formula & space group & system & functional & remark & result \\
\hline
(0 1 0)-oriented La₃Au₄Al₂ surface & #12 & outermost layer La₃Au₄Al₂, subsurface La₃Au₄Al₂ & r2SCAN meta-GGA & - & surface energy γ 1.17 J m-2 \\
SrCaSn & #62 & vacancy on the Sn sublattice (V(Sn)) & r2SCAN with HSE06 band edges & further charges may be stable & unpaired electron number in the q = +2 state 0.00; unpaired electron number in the q = +1 state 1 \\
FeSi2 & Cmce & N on Si's site, site 16g at 0.13 0.23 0.45 & r2SCAN with HSE06 band edges & - & E_ZPL (electron capture, initial charge 0) 0.92 eV; E_rel (e⁻ capture at q = 0) 0.19 eV; mean energy of the phonons coupled to electron capture by a center of charge 0 40 meV; Huang–Rhys factor (lower bound) for electron capture in the 0 charge state 4.8; classical barrier for electron capture by multiphonon emission at a center of charge 0 0.69 eV; PL peak position for radiative electron capture by the 0 charge state 0.73 eV \\
cubic antiperovskite Ca₃SnO & - & H interstitial (Hᵢ), at the allowed chemical potentials that minimize its formation energy & r2SCAN with HSE06 band edges & - & formation energy with the Fermi level at midgap 1.51 eV \\
magnesium pyroborate & #2 & Li-for-Mg substitution (Li(Mg)), 2i site at (0.27, 0.63, 0.9), under the growth conditions most favorable for the defect & r2SCAN with HSE06 band edges & further charges may be stable & formation energy with the Fermi level at midgap -0.21 eV \\
tin(IV) iodate & #2 & O self-interstitial (Oᵢ), in equilibrium with the host's decomposition products & r2SCAN+rVV10 with HSE06 band edges & - & formation energy with the Fermi level at midgap 1.72 eV \\
Ga₅As₃Se₃ & #25 & Mg-for-Ga substitution (Mg(Ga)), Wyckoff position 2g (0, 0.34, 0.01) & DD-RSH-CAM & further charges may be stable & (+/0) donor level above the valence band 0.31 eV; (+/0) donor level below the conduction band 1.39 eV; (0/-) acceptor level above the valence band 0.56 eV; (0/-) acceptor level below the conduction band 1.13 eV \\
PaICl & #12 & - & r2SCAN+rVV10 & - & formation energy -1.40 eV per atom \\
BaLa2In2O7 & P42/mnm & Ba vacancy, in the growth that favours it most & r2SCAN with HSE06 band edges & - & E_f(q = +1, E_F = E_VBM) 3.57 eV; E_f(q = -1, E_F = E_VBM) 4.32 eV; E_f(q = -2, E_F = E_VBM) 5.14 eV \\
barium hexafluorosilicate & #166 & O-for-F substitution (O(F)) & HSE06 hybrid DFT & - & (+/0) donor level above the valence band 1.40 eV; (+/0) donor level below the conduction band 8.77 eV; (0/-) acceptor level above the valence band 4.46 eV; (0/-) acceptor level below the conduction band 5.70 eV \\
(0 0 1)-oriented Hf₂GaSb₃ surface & #115 & outermost layer Sb, subsurface Hf & r2SCAN meta-GGA & - & surface energy γ 0.83 J m-2 \\
(1 1 1)-oriented Mn₂CoAl surface & #216 & outermost layer Mn, subsurface Co & r2SCAN meta-GGA & - & workfunction 3.61 eV \\
Ba2Zn2O2TeSe & P3m1 & (10-10) surface, ending in half a plane of Zn2O2 over BaSe, from the bulk band edges & r2SCAN meta-GGA & - & electron affinity χ 2.73 eV \\
(1 0 0)-oriented Cu₄FeGe₂S₇ surface & #5 & outermost layer CuS, subsurface CuS and GeS & r2SCAN meta-GGA & - & surface energy γ 0.61 J m-2 \\
(1 0 0)-oriented CuC₄N₂H₄Cl₂ surface & #12 & outermost layer 2 H, subsurface Cl, from the bulk band edges & HSE06 hybrid DFT & - & E_vac − E_VBM 7.02 eV \\
lead tetraborate & #31 & vacancy on the B sublattice (V(B)), site multiplicity 4, Wyckoff letter b, coordinates 0.25, 0.82, 0.97 & r2SCAN with HSE06 band edges & further charges may be stable & (2-/3-) triple acceptor level above the valence band 1.70 eV; (2-/3-) triple acceptor level below the conduction band 3.93 eV \\